Simulation summary

HfNi5 (F-43m), +4.5% shear strain between [110] and [001] by PBE (remark: doubtful: the k-mesh, or the interpolation on it, may be too coarse) -> density of states within about 0.2 eV of the Fermi level 1.081 states/eV per atom
Pb2CoCdO4 (lead cobalt cadmium oxide) (P4/mmm) by PBEsol -> density of states within about 0.2 eV of the Fermi level 0.588 states/eV per atom, spin polarisation near the Fermi level -58.93 %
C49 ZrSi2 by PBEsol -> density of states within about 0.2 eV of the Fermi level 0.230 states/eV per atom
TaWCo6 intermetallic (P4/mmm) by PBEsol -> density of states within about 0.2 eV of the Fermi level 0.928 states/eV per atom, shear modulus (Hill average) 162.0 GPa, Young's modulus (Hill average) 409.9 GPa, elastic constant C11 449.6 GPa, elastic constant C12 211.4 GPa, elastic constant C13 211.7 GPa
MoReTe4 (molybdenum rhenium telluride) (P-6m2) by r2SCAN -> density of states within about 0.2 eV of the Fermi level 0.559 states/eV per atom
FePtPdNi (Pmmm) by r2SCAN -> density of states within about 0.2 eV of the Fermi level 0.625 states/eV per atom, mean Fermi velocity 3.827 10⁵ m/s, spin polarisation near the Fermi level -59.20 %, largest spin moment on one atom 3.450 μB
Co2NiSi6 (cobalt nickel silicide) (I4/mmm), -2% strain applied along the [110] axis by WC -> density of states within about 0.2 eV of the Fermi level 0.257 states/eV per atom
bcc Au by PBE -> density of states within about 0.2 eV of the Fermi level 0.295 states/eV per atom, mean Fermi velocity 13.68 10⁵ m/s, elastic constant C11 131.6 GPa, elastic constant C12 141.2 GPa, elastic constant C44 55.93 GPa